{"formula": "3-atom Pt cluster on TiN(111) terminated by a complete F layer at the positions of the next N layer", "case": "lowest-energy structure found, surface reactions included", "xc": "RPBE", "remark": "the same calculation in r2SCAN+rVV10 missed its lab check; may include a change of the surface itself; it reacts with the surface, and a lower structure may well be missing; an idealized termination", "binding energy per atom against isolated adatoms (positive if bound) [eV]": 1.49, "energy per atom relative to the bulk metal [eV]": 0.94, "binding energy per atom against free atoms (positive if bound) [eV]": 3.89}
{"formula": "3-atom palladium cluster on the (111) surface of silicon, each top Si atom capped by one H", "case": "lowest-energy structure found, surface reactions included", "xc": "r²SCAN+rVV10", "remark": "this method missed its lab check; it reacts with the surface, and a lower structure may well be missing", "binding energy per atom against isolated adatoms (positive if bound) [eV]": 0.16, "binding energy per atom against free atoms (positive if bound) [eV]": 3.70}
{"formula": "W2 adsorbed on CH3-terminated α-cristobalite SiO2(101) (4.9 Si-CH3/nm²)", "case": "most stable cluster geometry obtained, surface reaction not included", "xc": "HSE06+D3(BJ)//r²SCAN+rVV10", "remark": "the same calculation in r2SCAN+rVV10 missed its lab check; rests on an intact structure that is metastable against reacting with the surface", "binding energy per atom against isolated adatoms (positive if bound) [eV]": 1.72, "energy to detach one atom as an isolated adatom [eV]": 3.44}
{"formula": "Ru2 cluster on Ru(0001)", "case": "most stable cluster geometry obtained, surface reaction not included", "xc": "r²SCAN+rVV10", "remark": "this method missed its lab check", "binding energy per atom against isolated adatoms (positive if bound) [eV]": 0.12, "energy to detach one atom as an isolated adatom [eV]": 0.23, "energy per atom relative to the bulk metal [eV]": 1.29, "binding energy per atom against free atoms (positive if bound) [eV]": 5.38}